First-principles data

formula; symmetry; theory; result
W2MoSe2S4; P3m1; r2SCAN with spin–orbit coupling; "valence spin splitting 440 meV; conduction spin splitting 3 meV"
KHg2InSe4; I222; r2SCAN with spin–orbit coupling; "valence spin splitting 43 meV; valence spin splitting coefficient α 0.35 eV Å; conduction spin splitting 0.00 meV; conduction spin splitting coefficient α 0.10 eV Å"
C6H7NO2S; Pc; r2SCAN with spin–orbit coupling; "valence spin splitting 0.00 meV; conduction spin splitting 0.00 meV"
Zn4B2S6O25; P-3; r2SCAN with spin–orbit coupling; "valence spin splitting 0.00 meV; valence spin splitting coefficient α 0.00 eV Å; conduction spin splitting 0.00 meV; conduction spin splitting coefficient α 0.00 eV Å"
orthorhombic-I ZrO2; Pbca; r2SCAN with spin–orbit coupling; "valence spin splitting 0.00 meV; valence spin splitting coefficient α 0.00 eV Å; conduction spin splitting 0.00 meV; conduction spin splitting coefficient α 0.00 eV Å"
Ba2ZnO2F2; I4/mmm; r2SCAN with spin–orbit coupling; "valence spin splitting 0.00 meV; valence spin splitting coefficient α 0.00 eV Å; conduction spin splitting 0.00 meV; conduction spin splitting coefficient α 0.00 eV Å"
Ba4AsPBr2; P2/m; r2SCAN with spin–orbit coupling; "valence spin splitting 0.00 meV; valence spin splitting coefficient α 0.00 eV Å; conduction spin splitting 0.00 meV; conduction spin splitting coefficient α 0.00 eV Å"
MoO2(NO3)2; P2_1/c; r2SCAN with spin–orbit coupling; "valence spin splitting 0.00 meV; valence spin splitting coefficient α 0.00 eV Å; conduction spin splitting 0.00 meV; conduction spin splitting coefficient α 0.00 eV Å"